DFT results

Si–Ge bond oxidation in SiH(GeH₃)(OH)-GeH₃ (SiGe cluster model) by aqueous H₂O₂, 3 more waters included explicitly, 1 mol dm⁻³ etchant, oxidation proceeds stepwise
functional: r2SCAN-D4/SMD//B3LYP-D4
remark: this method missed its lab check; the change with temperature is unreliable; ωB97M-V's barriers for Ge and SiGe are far above those from measured etch rates
log10 of the Eyring rate constant per bond (s⁻¹) at 80 °C and 1 M etchant: 2.2

Ta (bcc) Sigma 19 (331)/[1-10] symmetric tilt boundary
functional: DFT (r2SCAN)
remark: not checked against measurements; may depend on the cell's size
separation energy per unit area with respect to the crystal's relaxed free surfaces: 4.26 J/m^2

gaseous GeF4(NHMe2), name: (dimethylamine)tetrafluorogermanium
functional: r2SCAN-D4//ωB97X-D3(BJ)
remark: not checked against measurements
ionization energy without geometry relaxation: 11.30 eV
adiabatic ionization potential (cation consists of loosely bound fragments): 8.72 eV
adiabatic electron affinity (AEA) with the anion as a loose complex of fragments: 0.89 eV
negative-ion vertical detachment energy (ion made up of loosely held fragments): 3.75 eV

a-WO₃ surface (4.1 OH nm⁻²) representing the native oxide of tungsten, inhibitor layer of butylphosphonic acid (bound by BuPO3H2 + OH* → PC4H10O3* + H2O), supercell area 1.46 nm², surface density 0.7 molecules per nm²
functional: r2SCAN+rVV10
remark: one patch of a glass that a learned potential made
fraction of the surface shadowed by the molecules' van der Waals spheres: 0.27
largest gap diameter: 8.0 angstrom
mean molecular height above the surface, measured to the topmost atom: 3.5 angstrom

free-standing (001) slab of polar orthorhombic (Pca21) HfO₂ with 6 cation layers, [001] polar axis, two-sided NH₃ adsorption, 1 per side per 26 Å² cell, sides defined by the as-cut polarization
functional: LDA on r2SCAN+rVV10 geometries
remark: not checked against measurements
bulk energy difference ΔE, parent phase minus monoclinic (P21/c) phase: 48.6 meV per cation

amorphous Si2N2O, reaction Si-O + H2O → Si-OH + H-O of one molecule with one Si-O bond, at one 1.61 Å bond picked as typical, with the attacked Si bonded to 3 O and 1 N, and the leaving O to 2 Si at an angle of 122° to the bond
functional: r2SCAN+rVV10
remark: a learned potential made the glass
zero-point energy correction to the pre-reaction complex energy (relative to the free gas and the empty glass): 0.12 eV

bare Mo(110), reaction [O]* + MoO2(acac)2 → acac* + [O]MoO2(acac) (MoO2(acac)2 = bis(acetylacetonato)dioxomolybdenum) at a full inhibitor layer of acetic acid (bound by AcOH → C2H3O* + O* + ½ H2; 3.9 per nm²), 1.54 nm² cell, gas at 10 Pa
functional: transition-state theory on optB88-vdW//r2SCAN+rVV10
remark: not checked against measurements; no saddle was found; the products lie above the transition state; with estimated vibrations
log10 of the net rate per site in s⁻¹ at 150 °C, for this reaction in the absence of competing ones: -44.3
log10 of the net rate per site in s⁻¹ at 250 °C, for this reaction in the absence of competing ones: -31.8
log10 of the net rate per site in s⁻¹ at 350 °C, for this reaction in the absence of competing ones: -23.3

acetic acid adsorbed on Si(110), with one H on each top Si atom, coverage 0.80 per nm², reacted: C2H5O2 (with H from the surface, on Si)
functional: rev-vdW-DF2//r2SCAN+rVV10
remark: not checked against measurements; other products may be lower
reactive chemisorption energy, gas-phase reference (negative = exothermic): -0.94 eV

free-standing (001) slab of polar orthorhombic (Pca21) HfO₂ with 6 cation layers, polar axis c, 1×2 cell, with 2 × (OH⁻ added on the positive face and H⁺ added on the negative face), doped with 1 Al for Hf and 1 F for O per 52 Å² cell, dopants in the middle layers
functional: PBEsol on r2SCAN+rVV10 geometries
remark: not checked against measurements; sensitive to the arrangement of H; its sign can depend on which middle layer the dopants took
dopant-induced shift in the vacuum-level step ΔE_vac (P+ surface minus P− surface): 0.03 eV

α-cristobalite SiO2(101) with 4.9 single silanols per nm², C atom (bonded to 3 H and Al; one of 2 alike) of intact adsorbed AlMe2F, coverage 0.61 per nm²
functional: r2SCAN ΔSCF on r2SCAN+rVV10 geometries
remark: not checked against measurements
core-level C 1s binding-energy shift (relative to C bonded to 3 H and Al in gaseous AlMe2F): -1.15 eV
initial-state part of the C 1s shift (relative to C bonded to 3 H and Al in gaseous AlMe2F): -0.44 eV
final-state (screening) part of the C 1s shift (relative to C bonded to 3 H and Al in gaseous AlMe2F): -0.71 eV

O vacancy holding two H in amorphous In-Ga-Zn oxide (In:Ga:Zn = 3:1:2), mean across sites
functional: DD-PBE0
remark: a learned potential made the glass; not checked against measurements; in r2SCAN it would probably ionise first at some sites; a larger cell would probably lower r2SCAN's barrier at most sites
lowest activation energy Ea for forming H₂ from two metal–hydrogen bonds in one step (charge 0): 1.16 eV

zincblende aluminum arsenide, C incorporated on the As sublattice, defect charge of -1
functional: DFT (r2SCAN)
remark: such values missed their lab check, which had only other elements
initial-state Al 2p core-level binding-energy shift relative to the perfect crystal, averaged over 4 atoms 2.0 Å from the defect center: -0.38 eV

amorphous Al₂O₃ with 7.2 OH/nm², reaction O-H* + CoCp(CO)2 → O-Co(CO)2* + CpH (CoCp(CO)2 = dicarbonyl(cyclopentadienyl)cobalt), surface cell area 1.11 nm²
functional: HSE06-D3(BJ)//r2SCAN+rVV10
remark: not checked against measurements; one patch of a glass that a learned potential made; the slab has a lower form
final-state energy with products adsorbed, relative to reactants at infinite separation: -0.08 eV
ΔE, separated reactants → separated products: 0.16 eV
desorption energy of the gaseous by-product: 0.24 eV

the aqueous equilibrium C6H5O2⁻ ⇌ C6H4O2²⁻ + H⁺, ligand, in any protonation state: catecholate
functional: PBE0-D3(BJ)/SMD//B3LYP-D4 with no outer waters and a literature proton hydration energy
remark: the same calculation in ωB97M-V/SMD missed its lab check; the method's mean absolute error on like measurements is 3.8 log units
dissociation constant (pKa, 25 °C): 23.9

hydroxylated wurtzite ZnO(0001), with 5.6 bridging OH per nm², after adsorbing 7.4 HCl per nm², removal of one surface atom as ZnCl2(g), 1.08 nm² cell
functional: rev-vdW-DF2//r2SCAN+rVV10
remark: not checked against measurements; a rebuilt layer, which a real surface needn't reach; an upper bound; the polar slab has an unscreened field
E_rem, lowest value among the sites found, any ligands sourced from the surface: 2.14 eV

adsorbed CH₃ on the Si-terminated (111) surface of CoSi₂ at a preadsorbed Si coverage of 16.1 atoms nm⁻², supercell area of 1.12 nm²
functional: rev-vdW-DF2
remark: this method missed its lab check on clean surfaces
adsorption energy ΔE_ads (exothermic negative): -2.76 eV
adsorption energy relative to that on the clean surface (positive = destabilized): -0.41 eV